First-principles data

Stillinger-Weber (force field) run on Zn2SeTe (P3m1), +3% shear strain between [1-100] and [0001] finished: E(ε) − E(0) = 2.039 meV per atom, shear stress = 0.843 GPa
PET-MAD-S 1.6 (machine-learned potential) run on CuAlAs2P2 (C2), -1% biaxial strain in the (001) plane finished: E(ε) − E(0) = 1.838 meV per atom, average in-plane stress (σ_xx + σ_yy)/2 (tensile > 0) = -1.555 GPa
PBEsol run on Sc4AlGaN6 (P4/nmm), +1.5% biaxial strain in the (100) plane, other dimensions held finished: E(ε) − E(0) = 7.467 meV per atom, average in-plane stress (σ_xx + σ_yy)/2 (tensile > 0) = 7.579 GPa
PBEsol run on LiAuSn2 (P-3m1), -1.5% uniaxial strain along [0001], other dimensions held (remark: doubtful) finished: E(ε) − E(0) = 1.134 meV per atom
PET-OMat-S (machine-learned potential) run on InGa2Al3P6 (Pm), +1.5% biaxial strain in the (010) plane finished: E(ε) − E(0) = 4.804 meV per atom, average in-plane stress (σ_xx + σ_yy)/2 (tensile > 0) = 2.343 GPa
SevenNet-l3i5 (machine-learned potential) run on FePd (P63/mmc), -2% biaxial strain in the (0001) plane finished: E(ε) − E(0) = 9.464 meV per atom, average in-plane stress (σ_xx + σ_yy)/2 (tensile > 0) = -5.933 GPa
r2SCAN+D3(BJ) run on wurtzite magnesium telluride, +2.4% biaxial strain in the (0001) plane finished: E(ε) − E(0) = 7.807 meV per atom, average in-plane stress (σ_xx + σ_yy)/2 (tensile > 0) = 1.559 GPa
PET-OMat-S (machine-learned potential) run on CrFe3O6 (R3), -1% biaxial strain in the (0001) plane finished: E(ε) − E(0) = 2.302 meV per atom, average in-plane stress (σ_xx + σ_yy)/2 (tensile > 0) = -3.486 GPa
SevenNet-0 (machine-learned potential) run on In3Ga2AlN6 (Cm), +1% uniaxial strain along [001] finished: E(ε) − E(0) = 0.710 meV per atom, uniaxial stress (tension positive) = 1.680 GPa
PBE run on gahnite (zinc aluminate), +1.5% biaxial strain in the (001) plane finished: E(ε) − E(0) = 3.369 meV per atom, average in-plane stress (σ_xx + σ_yy)/2 (tensile > 0) = 3.800 GPa
Vashishta (force field) run on WZ indium monophosphide, +3.6% uniaxial strain along [0001] finished: E(ε) − E(0) = 11.04 meV per atom, uniaxial stress (tension positive) = 3.893 GPa
PET-OMAD-S (machine-learned potential) run on W3Mo (P2/m), -2.4% biaxial strain in the (100) plane finished: E(ε) − E(0) = 25.64 meV per atom, average in-plane stress (σ_xx + σ_yy)/2 (tensile > 0) = -11.13 GPa